* CsMgAs in C2/m: r²SCAN mean bond length between the Mg site and its 5 nearest neighbours 2.824 Å